Simulation summary

- dimerized Si0.5Ge0.5(100) (2×1) precovered with one H per dimer atom and loaded with an additional 0.8 HCl per nm², recoil ejection of GeH2 from the surface, kick along the outward normal to the group GeH2 as a whole, which has 1 Ge-Si and 1 Ge-Ge bonds to the surface and whose Ge lies 1.76 Å below the highest atom, 1.22 nm² cell at 0 K: r2SCAN (remark: Bader's method divides the host's own bonds unreliably) q_Bader of the kicked Ge (before the kick) 0.47 e, mean partial charge from Bader analysis on the germanium attached to it before momentum transfer -0.12 e, mean partial charge from Bader analysis on the silicon attached to it before momentum transfer 0.19 e